First-principles data

lattice diffusion of H in Rh was studied in rev-vdW-DF2 (remark: the same calculation in r2SCAN missed its lab check), where its energy of the substitutional H above the most stable state of H there equals 1.44 eV and its energy of the interstitial H above the most stable state of H there equals 0.00 eV.